Calculated properties

Li2MgSn (P6_3/mmc, hexagonal)
functional: PET-MAD-S 1.6 (machine-learned potential)
G_VRH: 22.86 GPa
E_VRH: 55.32 GPa
elastic stiffness constant C11: 90.07 GPa
elastic stiffness constant C12: 30.09 GPa
elastic stiffness constant C13: -0.17 GPa
elastic stiffness constant C33: 61.00 GPa

In6PAs2Sb3 (Cm, monoclinic), biaxially strained by -1% in the (100) plane
functional: optB88-vdW
density of electronic states g(E) within roughly 0.4 eV on either side of the Fermi level: 0.420 states/eV per atom